According to HSE06, a (110)-oriented Co2Ir3W surface (C2/m, #12) (5.1 Å thick) has a net magnetization of 0.82 μ_B/atom.
At the BEEF-vdW level, a sheet of Eu3Bi2S4F4 (I4/mmm) (2 layers) shows a net magnetization of 1.57 μ_B/atom.
According to HISS, a (110)-oriented RhGdSi surface (Pnma, #62) (3.7 Å thick) has a net magnetization of 2.42 μ_B/atom.
At the PBEsol level, a (100)-oriented PdErAsP surface (P4/nmm, #129) (5.8 Å thick) shows a net magnetization of 0.63 μ_B/atom.
According to HSE06, WTi7O16 (P1, #1) has a net magnetization of 0.08 μ_B/atom.
At the PBEsol+SOC level, a (110)-oriented AlFeCrW surface (F-43m, #216) (4.1 Å thick) shows a net magnetization of 0.69 μ_B/atom.
At the HISS level, Co2RhNiMg4Sb4 (I222, #23) shows a net magnetization of 0.31 μ_B/atom.
According to r2SCAN, Al3GdLa2F18 (Immm, #71) has a net magnetization of 0.29 μ_B/atom.
At the PBEsol level, the (100) surface of Mn3Ga2Al (Cmmm) (7.6 Å film) shows a net magnetization of 1.25 μ_B/atom.
According to LDA, a (10-10)-oriented CoMnGe surface (P63/mmc, #194) (7.0 Å thick) has a net magnetization of 1.04 μ_B/atom.
At the r2SCAN level, a (110)-oriented NiCo2Fe surface (P4mm, #99) (5.2 Å thick) shows a net magnetization of 1.83 μ_B/atom.
According to PBEsol, a (110)-oriented Ga4Co5Mg surface (P4/mmm, #123) (4.1 Å thick) (remark: doubtful) has a net magnetization of 0.57 μ_B/atom.
At the LDA level, VCrRbCl6 (P312, #149) shows a net magnetization of 0.67 μ_B/atom.
According to HSE06, a (11-20)-oriented PtCoIr2 surface (R3m, #160) (6.7 Å thick) has a net magnetization of 0.84 μ_B/atom.
According to r2SCAN+rVV10, MnLiCl3 (R-3, #148) has a net magnetization of 1.00 μ_B/atom.
At the PBEsol+SOC level, a (100)-oriented Cu4Ni3 surface (C2/m, #12) (5.4 Å thick) shows a net magnetization of 0.14 μ_B/atom.
According to r2SCAN, Ni3Co (R-3m, #166) has a net magnetization of 1.00 μ_B/atom. Measurements on Co0.25Ni0.75 (alloy, Fm-3m) find a saturation moment per atom of 0.89 μB.
At the HSEsol level, a (11-20)-oriented Ni2PtCo3 surface (P3m1, #156) (3.8 Å thick) shows a net magnetization of 1.39 μ_B/atom.
At the rev-vdW-DF2 level, NbCr2SeS5 (Cm) shows a net magnetization of 0.52 μ_B/atom.
At the PBEsol level, a (100)-oriented VTa2O6 surface (P42/mnm, #136) (7.1 Å thick) (remark: not the ground state) shows a net magnetization of 0.26 μ_B/atom.
At the HSEsol level, the (100) surface of VO2 (P-1) (13.8 Å film) shows a net magnetization of 0.33 μ_B/atom.
At the r2SCAN level, the (001) surface of Al2VO5 (Cmcm) (4.8 Å film) shows a net magnetization of 0.12 μ_B/atom.
According to r2SCAN, a (11-20)-oriented AlCu6Co surface (R-3m, #166) (10.1 Å thick) has a net magnetization of 0.22 μ_B/atom.
According to PBEsol, the (10-10) surface of VMoF6 (R-3) (7.4 Å film) has a net magnetization of 0.62 μ_B/atom.
At the LDA level, the (10-11) surface of MnFe6Ge6 (P6/mmm) (11.3 Å film) shows a net magnetization of 0.95 μ_B/atom.
According to r2SCAN, Ni4PtCo2 (Imm2, #44) has a net magnetization of 1.00 μ_B/atom.
At the PBEsol level, a (100)-oriented Ni2Co3O8 surface (C2/m, #12) (4.4 Å thick) shows a net magnetization of 0.09 μ_B/atom.
According to PBEsol, the (010) surface of NiWO4 (P21/c) (4.7 Å film) has a net magnetization of 0.33 μ_B/atom.
According to HSE06, the (0001) surface of CoPd (R-3m) (8.4 Å film) (remark: doubtful: the cells may be in different spin or electronic states, so their differences needn't come from the stated change) has a net magnetization of 1.19 μ_B/atom.
At the PBEsol level, a (100)-oriented Cu2DySi2 surface (I4/mmm, #139) (3.9 Å thick) shows a net magnetization of 0.95 μ_B/atom.
At the HSE06 level, CoCu3Al4 (P4/mmm) shows a net magnetization of 0.10 μ_B/atom.
At the PBEsol level, Mn4Ir2Rh4Pt2Al3Ga (Fmm2) shows a net magnetization of 1.11 μ_B/atom.